First-principles data

Compound  Case  Theory  Remark  Result
a-In-Zn-O (cation ratio In:Zn = 1:1)  O atom (bonded to 2 In and 2 Zn; 2.90 Å from the defect) (the lower in coupling of 2 such) at an O vacancy holding two H (charge 0; as two H on metals; the missing O was bonded to 4 In; nearest metals In at 2.1 Å, In at 2.1 Å, In at 2.3 Å, In at 2.5 Å and In at 3.5 Å)  DFT-r2SCAN  such values missed their lab check; a learned potential made the glass; includes a lasting rearrangement of the glass  ¹⁷O quadrupolar coupling constant C_Q -1.71 MHz; asymmetry η_Q of the quadrupole coupling tensor 0.33
a free-standing (001) film of 6 cation layers cut from θ (C2/m) Al2O3  indexed on a 11.8 × 2.9 × 5.6 Å cell, 2×1 cell, with 1 × (3 O replaced by 2 N) on each face per 34 Å² cell  r²SCAN+rVV10  not checked against measurements  Δd_1,2/d_bulk (cation layers counted from the surface, average of both surfaces) -6.5 %; Δd_2,3/d_bulk (cation layers counted from the surface, average of both surfaces) -0.1 %; Δd_3,4/d_bulk (cation layers counted from the surface, average of both surfaces) 0.0 %
gaseous Ir(C2H5)F5  -  ωB97M-V//ωB97X-D3(BJ)  strong spin-orbit coupling is left out  energy of the doublet relative to the quartet 2.4 kJ/mol
gas-phase reaction GeCl3(NiPr2) → GeCl3 + NiPr2  -  ωB97M(2)//PBE0-D3(BJ)  not checked against measurements  bond dissociation enthalpy at 298 K 307.7 kJ/mol
O adatom defect in free-standing monolayer GaSe  -  DFT-HSE06  -  stable charge state at midgap Fermi level 0.00 e; only stable charge state q 0.00 e
amorphous InGaZnO4 (cooled at 270 K/ps)  O atom (bonded to 1 In, 1 Ga and 1 Zn; 2.69 Å from the defect) at an O vacancy holding one H (charge -1; as H on metal; the missing O was bonded to 2 In, 1 Ga and 1 Zn; nearest metals Ga at 1.8 Å, Zn at 1.9 Å, In at 2.3 Å, In at 3.5 Å and In at 3.6 Å)  LAK on r²SCAN geometries  such values missed their lab check; a learned potential made the glass; metals trap two of the electrons, and in HSE06 such forms are almost never as stable as charge +1; includes a lasting rearrangement of the glass  ¹⁷O quadrupolar coupling constant C_Q 2.24 MHz
NiCl2(10-14)  ligand transfer Cl* + CF3COOH → CF3COO* + HCl, which hands CF3COO to a top Ni atom (originally bonded to 5 Cl), 1.44 nm² cell  transition-state theory on rev-vdW-DF2//r²SCAN+rVV10  r2SCAN+rVV10 missed its lab check on barriers; a lower path may exist; the products lie above the transition state  lg(r/s⁻¹) per free surface site at 150 °C, starting from the gas at a pressure of 1 Torr -2.5; lg(r/s⁻¹) per free surface site at 250 °C, starting from the gas at a pressure of 1 Torr -2.0; lg(r/s⁻¹) per free surface site at 350 °C, starting from the gas at a pressure of 1 Torr -1.6; log10 of the rate coefficient in s⁻¹ for crossing the activation barrier from the adsorbed state, 150 °C 1.6; log10 of the rate coefficient in s⁻¹ for crossing the activation barrier from the adsorbed state, 250 °C 3.7; log10 of the rate coefficient in s⁻¹ for crossing the activation barrier from the adsorbed state, 350 °C 5.2
c-Si  pair made of a substitutional Se dopant and a substitutional Se dopant, spin-polarized, total moment 0 μB at charge state +2 and 1 μB at charge state +1  HISS  -  ΔQ in the one-dimensional configuration coordinate diagram (+2/+1) 0.57 amu^½ Å; maximum atomic displacement between charge states +2 and +1 0.03 Å
a-Al2O3/a-In3GaZn2O8 interface with a nearby oxygen vacancy  site in the amorphous Al2O3 film, 3.2 Å off interface 2, CN = 3 (Al)  DFT-HSE06  one site in one model  net magnetic moment (spin only) in charge state 0 0.00 μB; shortest Al-Al distance across the vacancy in charge state 0 2.52 Å
hydroxylated α-cristobalite SiO2(101) (single silanols, 4.9 OH/nm²)  band of the O-H stretch of OH bonded to Si (3 modes per cell) at the reacting site before the step O-H* + Si(nPr)(OMe)3 → O-Si(nPr)(OMe)2* + MeOH, 1.6 nm² per periodic cell  DFT-PBEsol  such values missed their lab check in r2SCAN+rVV10  intensity-weighted centroid of the harmonic frequencies 3588 cm-1
splitting of surface-bound HfNF into surface-bound HfF and one nitrogen adatom on the hafnium/nitrogen-terminated (100) face of HfN  -  harmonic transition-state theory on r²SCAN+rVV10//rev-vdW-DF2  the same calculation in rev-vdW-DF2 missed its lab check on barriers; the saddle has no imaginary mode on a rigid slab; the program warned about an electronic state  log10 of the forward rate constant in s⁻¹ at 200 °C -22.5; log10 of the forward rate constant in s⁻¹ at 300 °C -16.2; log10 of the forward rate constant in s⁻¹ at 400 °C -11.8
gas-phase reaction SeH(SMe) → Se + MeSH  -  CCSD(T)//PBE0-D3(BJ)  not checked against measurements; the saddle lies below the separated products; the products need a change of spin  enthalpy of activation at 298 K (one step) 141.0 kJ/mol
polar o-phase (Pca21) HfO2 (101) film with 10 layers of metal ions and vacuum on both sides  polar axis along c, clean surfaces  r²SCAN+rVV10  not checked against measurements; it may have no barrier to the lower form; only metastable  mean metal–ligand bond distance ⟨d⟩ in metal layer 1 numbered from the positive polar face 2.031 Å; mean metal–ligand bond distance ⟨d⟩ in metal layer 2 numbered from the positive polar face 2.140 Å; mean metal–ligand bond distance ⟨d⟩ in metal layer 3 numbered from the positive polar face 2.118 Å; mean metal–ligand bond distance ⟨d⟩ in metal layer 4 numbered from the positive polar face 2.131 Å; mean metal–ligand bond distance ⟨d⟩ in metal layer 5 numbered from the positive polar face 2.123 Å; mean metal–ligand bond distance ⟨d⟩ in metal layer 6 numbered from the positive polar face 2.117 Å
gaseous TaH3  name: tantalum trihydride  B2GP-PLYP-D3(BJ)//ωB97X-D3(BJ)  not checked against measurements  vertical ionization energy 7.89 eV; adiabatic IP 7.71 eV; vertical EA 0.62 eV; adiabatic EA 0.76 eV; anion vertical detachment energy 0.96 eV
anatase-type TiO2 with a clean exposed (101) plane  ordered monolayer of the thiol C18H38S (R-SH → RS* + H*, R = octadecyl, H* on a surface anion), molecules packed at 5.17 per nm², 2 to a cell  r²SCAN+rVV10 on rev-vdW-DF2 geometries  this kind of calculation missed its lab check; such changes were mostly too negative; not every molecule is bonded to the surface; protons moved, so the layer isn't quite the equation's product  ΔΦ (vacuum level shift, no band bending) -1.43 eV
w-GaN:Y with Y at 8.33% of cation sites  uniform switching path through layered-hexagonal, (0001) film, ε_biax = +2%, one quasirandom Ga44Y4N48 cell  HSE06 on r²SCAN+rVV10 geometries  not checked against measurements  polarization switching barrier 421.5 meV per formula unit